Calculated properties

Calculations on interstitial aluminum in monoclinic Y$_{4}$Al$_{2}$O$_{9}$ with r²SCAN with HSE06 band edges (remark: further charges may be stable) yield a FWHM at 300 K of the luminescence from hole capture by a centre of charge 0 of 0.71 eV. With r²SCAN+rVV10 with HSE06 band edges, we obtain for Dy vacancy in Cs3Tb2DyS6 (C2/m) (remark: further charges may be stable; 4f levels left out) a charge-state transition level (3+/+) referenced to the VBM of 0.48 eV, a charge-state transition level (3+/+) under the CBM of 2.51 eV, a charge-state transition level (+/2-) referenced to the VBM of 1.20 eV, a charge-state transition level (+/2-) under the CBM of 1.79 eV, a charge-state transition level (2-/3-) referenced to the VBM of 1.51 eV and a charge-state transition level (2-/3-) under the CBM of 1.48 eV. Calculations on the (101) surface plane of tetragonal SrTiO$_{3}$ (top layer a half layer of SrO$_{3}$, then Ti, SrO$_{3}$ and Ti) with DFT (r2SCAN) yield a surface formation energy of 1.40 J/m2. With hybrid DFT (HSE06), we obtain for the (10$\bar{2}$) surface plane of SrAg$_{2}$MnV$_{2}$O$_{8}$ (#15) (top layer O, then O, O and V, from the bulk band edges) an electron affinity (EA) of 3.51 eV.